When the gas-phase reaction Rh(Me-amd)(C2H4)2 → Rh(C2H4)2 + Me-amd (Me-amd: N,N'-dimethylacetamidinato) is calculated with PBE0-D3(BJ), the Rh-N distance to the leaving ligand in the reactant is 2.068 Å, the total Wiberg-Mayer bond order to the leaving ligand is 0.83, the Bader charge on the leaving ligand in the reactant is -0.43 e and the electronic dissociation energy to unrelaxed fragments is 402 kJ/mol.